DFT results

According to HSE06, LiCa2AlSe4 (space group I-4) has a formation energy per atom of -1.56 eV atom⁻¹.
At the r2SCAN level, Sr3Ta2O8 (space group R-3m) shows a formation energy per atom of -3.24 eV atom⁻¹.
According to SevenNet-0 (machine-learned potential), Sn2Ge3C (space group Cm) (remark: doubtful: it relaxed to a cell whose proportions differ from the given one's by over 8%) has a formation energy per atom of 0.41 eV atom⁻¹.
According to WC, Ga7N2P5 (space group I-4m2) (remark: doubtful: it includes the strain energy of another functional's geometry) has a formation energy per atom of -0.33 eV atom⁻¹.
According to PBEsol, CuAg3Cd2Ge2S4Se4 (space group C2) has a formation energy per atom of -0.31 eV atom⁻¹.
At the HSE06 level, CuPtNi2Al2 (space group Amm2) (remark: doubtful: it includes the strain energy of another functional's geometry) shows a formation energy per atom of -0.55 eV atom⁻¹.
According to rSCAN, SrZrIrAl (space group F-43m) has a formation energy per atom of -0.23 eV atom⁻¹.
According to RPA@r2SCAN, SrNbAsO2 (space group P4/mmm) has a formation energy per atom of -1.92 eV atom⁻¹.
According to LDA, V6PtAl (space group Pm-3) (remark: doubtful: it includes the strain energy of another functional's geometry) has a formation energy per atom of -0.30 eV atom⁻¹.
At the r2SCAN+D3(BJ)-ATM level, TaW2SiMo2 (space group I4/mmm) shows a formation energy per atom of -0.01 eV atom⁻¹.
According to r2SCAN, Ba2CdSeO6 (space group Fm-3m) has a formation energy per atom of -1.95 eV atom⁻¹.
According to SevenNet-l3i5 (machine-learned potential), Ba2HfGeO6 (space group P4/mmm) has a formation energy per atom of -2.73 eV atom⁻¹.
At the r2SCAN level, Y2ZnIn (space group Fm-3m) shows a formation energy per atom of -0.52 eV atom⁻¹.
According to SCAN, Nb3WC2N2 (space group P3m1) has a formation energy per atom of -0.74 eV atom⁻¹.
At the PBEsol level, Sc2RuNi (space group Fm-3m) shows a formation energy per atom of -0.55 eV atom⁻¹.
At the PBEsol+D3 level, CdGePBi (space group I2_12_12_1) (remark: doubtful: it includes the strain energy of another functional's geometry) shows a formation energy per atom of 0.13 eV atom⁻¹.
At the r2SCAN level, Y3CuAg2Sn3 (space group P-62m) shows a formation energy per atom of -0.55 eV atom⁻¹.
According to LDA, Cu2BiSbS2Cl4 (space group Amm2) (remark: doubtful: it relaxed to a cell whose proportions differ from the given one's by over 8%) has a formation energy per atom of -0.87 eV atom⁻¹.
At the r2SCAN+D3(BJ) level, SnPt3S4Se4 (space group P3m1) shows a formation energy per atom of -0.48 eV atom⁻¹.
At the PET-OMAD-S (machine-learned potential) level, LiMgBN2 (space group I-4m2) shows a formation energy per atom of -0.98 eV atom⁻¹.
At the SCAN level, Mg7Cd (space group P-6m2) shows a formation energy per atom of -0.06 eV atom⁻¹.
At the HSE06 level, Ta15Co (space group Cmmm) (remark: doubtful: it includes the strain energy of another functional's geometry) shows a formation energy per atom of 0.05 eV atom⁻¹.
At the r2SCAN level, NbZrW2C4 (space group P-1) shows a formation energy per atom of -0.36 eV atom⁻¹.
According to PBEsol, Au6PNbS8 (space group P-4m2) has a formation energy per atom of -0.09 eV atom⁻¹.